## Mn2Al5Ga (Cmmm)
PBEsol results
mixing energy relative to MnAl3 and MnGa3 in the I4/mmm structure: -9.672 meV atom⁻¹
Voigt-Reuss-Hill Poisson ratio ν_VRH: 0.240
speed of sound (longitudinal, polycrystalline): 6.944 km/s
polycrystalline shear wave velocity: 4.062 km/s
θD from the mean sound velocity: 559.9 K

## Mn2Al3Ga3 (C222, no. 21)
r²SCAN results
remark: doubtful: two programs disagree under PBEsol
mixing energy relative to MnAl3 and MnGa3 in the I4/mmm structure: -3.201 meV atom⁻¹
Voigt-Reuss-Hill Poisson ratio ν_VRH: 0.231
speed of sound (longitudinal, polycrystalline): 4.878 km/s